crystal & system & theory & remark & result \\
\hline
bond scission of adsorbed CH$_{3}$N(CH$_{3}$)CH$_{2}$CHN(CH$_{2}$)CH$_{2}$ that gives CH$_{2}$CHN(CH$_{2}$)CH$_{2}$* and N(CH$_{3}$)$_{2}$* on the Si-terminated (111) surface of NiSi$_{2}$ & - & rev-vdW-DF2 & not checked against measurements & energy change of the surface reaction, each species adsorbed on its own -0.79 eV \\
amorphous SiO2 with 4.1 OH per nm² & reaction OH* + Hthd → thd* + H2O (Hthd = 2,2,6,6-tetramethyl-3,5-heptanedione (enol)), 1.45 nm² cell & r²SCAN+rVV10 & not checked against measurements; one patch of a glass that a learned potential made; the slab has a lower form & reaction energy with the products still adsorbed, referenced to the separated reactants -0.61 eV; ΔE$_{rxn}$ (separated reactants → separated products) -0.17 eV; by-product desorption energy 0.44 eV \\
the reaction COH* → OH* + C* on Mo/N-terminated β-Mo2N(001) & - & optB88-vdW//rev-vdW-DF2 & not checked against measurements & energy change of the surface reaction, each species adsorbed on its own -1.45 eV \\
bare Cu(111) & reaction Mo(NtBu)2(NMe2)2 → C12H29MoN4* + H* (by C-H scission; Mo(NtBu)2(NMe2)2 = bis(tert-butylimido)bis(dimethylamido)molybdenum), 1.48 nm² cell & RPBE//r²SCAN+rVV10 & not checked against measurements & energy of the adsorbed products relative to the separated reactants, with surface annealing 2.45 eV \\
decomposition of adsorbed Al(CH$_{2}$CHCH$_{2}$)(C$_{2}$H$_{5}$) to adsorbed Al(CH$_{2}$CHCH$_{2}$) and adsorbed C$_{2}$H$_{5}$ on Al/Ir-terminated IrAl(110) & - & rev-vdW-DF2 & this method puts whole depositions too far uphill & energy change of the surface reaction, each species adsorbed on its own 0.37 eV \\
the reaction Rh(CH2CHCH2)(CO)2* + H* → Rh(CO)2* + CH3CHCH2* on Rh(111) & - & rev-vdW-DF2 & this method puts whole depositions too far uphill & energy change of the surface reaction, each species adsorbed on its own 0.21 eV \\
*CH$_{2}$CHCH$_{2}$O + *O → *CHCHCH$_{2}$O + *OH on Co(0001) & - & rev-vdW-DF2 & not checked against measurements & energy change of the surface reaction, each species adsorbed on its own 0.36 eV \\
TiN(111), with a full layer of O in the places of the next N, and H on one O in three & reaction O-H* + AlMe2(OiPr) → O-AlMe(OiPr)* + CH4 (AlMe2(OiPr) = isopropoxodimethylaluminium), 0.93 nm² cell & optB88-vdW//r²SCAN+rVV10 & not checked against measurements & ΔE$_{rxn}$ (separated reactants → separated products) -2.97 eV \\
reaction MoHCp(CO)2* → MoCp(CO)2* + H* on Mo(110) & - & rev-vdW-DF2 & this method puts whole depositions too far uphill & energy change of the surface reaction, each species adsorbed on its own -0.35 eV \\
ligand dissociation Cu(P(CH$_{3}$)$_{3}$)* → Cu* + P(CH$_{3}$)$_{3}$* on the Al-terminated (001) face of θ-CuAl$_{2}$ & - & RPBE//rev-vdW-DF2 & this method puts whole depositions too far uphill; the surface itself rearranges & energy change of the surface reaction, each species adsorbed on its own 0.70 eV \\
H transfer from adsorbed CH$_{2}$CHCCH to the Ni/Si-terminated NiSi(010) surface (unit cell with b < a < c) to give CHCHCCH* and H* & - & optB88-vdW//rev-vdW-DF2 & not checked against measurements & energy change of the surface reaction, each species adsorbed on its own 0.04 eV \\
amorphous Si$_{3}$N$_{4}$ with 4.3×10¹⁴ cm⁻² NH$_{2}$ and 4.3×10¹⁴ cm⁻² NH & reaction [C2H3O2]* + HfCp(NMe2)3 → NMe2* + [C2H3O2]Hf(C5H5)(NMe2)2 (HfCp(NMe2)3 = (cyclopentadienyl)tris(dimethylamido)hafnium) at a full inhibitor layer of acetic acid (bound by AcOH + NH2* → C2H3O2* + NH3; 4.3 per nm²), less one molecule per cell,, 1.16 nm² cell & r²SCAN+rVV10 & not checked against measurements; its edge-sharing tetrahedra may be unusually reactive; one patch of a glass that a learned potential made; the slab has a lower form & reaction energy with the products still adsorbed, referenced to the separated reactants -0.82 eV \\